Simulation summary

With r²SCAN, we obtain for K2Hf2Br5Cl (Amm2, #38) a near-Fermi-level density of states (DOS, window half-width ≈ 0.4 eV) of 0.369 states/eV per atom.
Calculations on a neutral Ca vacancy (8-fold site) in Ca3Cu2O4Br2 (I4/mmm, #139) (33 atoms/cell) with HSE06+D3(BJ) yield a near-Fermi-level density of states (DOS, window half-width ≈ 0.4 eV) of 0.142 states/eV per atom.
With HSE06, we obtain for Pd replacing Hf (15-fold site) in Hf5Si3 (P-31m, #162) (1 out of 30) a near-Fermi-level density of states (DOS, window half-width ≈ 0.4 eV) of 0.365 states/eV per atom.
Calculations on InGa5N3PAs2 (Cm, #8) with MS-B86bl yield a near-Fermi-level density of states (DOS, window half-width ≈ 0.4 eV) of 0.124 states/eV per atom.
With N12, we obtain for Pb replacing Ge in CoTl2GeO6 (R3, #146) (1 out of 4) a near-Fermi-level density of states (DOS, window half-width ≈ 0.4 eV) of 0.334 states/eV per atom, a spin polarisation in the vicinity of the Fermi level of -63.95 %, a total spin moment per cell of 12.21 μB and a largest single-site spin moment (m_max) of 2.511 μB.
With HSE06, we obtain for Ga replacing B in Sr2Pt6BSb (R-3m, #166) (1 out of 4) a near-Fermi-level density of states (DOS, window half-width ≈ 0.4 eV) of 0.351 states/eV per atom.
Calculations on As substituting for Se (site 1 of 7) in Pt4Se7Te (P3m1) (1 in 21) with rev-vdW-DF2 yield a near-Fermi-level density of states (DOS, window half-width ≈ 0.4 eV) of 0.310 states/eV per atom.
Calculations on CaTiSb2 (R-3m) with r2SCAN+SOC yield a near-Fermi-level density of states (DOS, window half-width ≈ 0.4 eV) of 0.411 states/eV per atom.
Calculations on Ta4Cr9 (R-3m, #166) with PBEsol yield a near-Fermi-level density of states (DOS, window half-width ≈ 0.4 eV) of 0.897 states/eV per atom.
Calculations on a neutral Zn-on-As antisite (4-fold site) in Ba2Pd4ZnAs3 (P-4m2) (30-atom cell) with HSE12s yield a near-Fermi-level density of states (DOS, window half-width ≈ 0.4 eV) of 0.427 states/eV per atom.
Calculations on Ni7Au2 (P-31m, #162) with LDA yield a near-Fermi-level density of states (DOS, window half-width ≈ 0.4 eV) of 1.550 states/eV per atom, a spin polarisation in the vicinity of the Fermi level of -61.74 % and a largest single-site spin moment (m_max) of 0.621 μB.
With PBEsol, we obtain for a freestanding sheet of VTe5 a near-Fermi-level density of states (DOS, window half-width ≈ 0.4 eV) of 0.442 states/eV per atom, a spin polarisation in the vicinity of the Fermi level of 42.93 % and a largest single-site spin moment (m_max) of 1.168 μB.